Task: estimate the r2SCAN+rVV10 result for the reaction Si-H + CH3OH → Si-OCH3 + H2 of one molecule with one Si-H bond in a-SiCN:H with 39 at.% H (modeled as Si₃₆N₂₂C₂₈H₅₄) (cleavage of one 1.5 Å bond chosen for a low-lying transition state, between an attacked Si bonded to 2 H, 1 N and 1 C and a leaving H bonded to 1 Si) (remark: the glass is a bond-switching model).
Answer: ZPVE contribution to the reactant-complex energy (w.r.t. the infinitely separated molecule and glass) 0.03 eV, ΔZPE‡ relative to the separated gas molecule and glass host -0.08 eV and ZPVE correction to the reaction energy (free molecule and guest-free glass as reactants, by-product released to the gas phase) -0.18 eV